First-principles data

ordered WSe1.5Te0.5 (P-3m1), shear strain of +1.8% between the [1-100] and [11-20] directions | r²SCAN+rVV10 | computed lowest direct bandgap 1.326 eV
cubic InP (F-43m), uniaxial strain ∥ [111]: +2%, transverse dimensions constant | HSE06 hybrid DFT | computed lowest direct bandgap 1.107 eV [observed: unstrained InP (sphalerite, F-43m): band gap = 1.35 eV (at Γ)]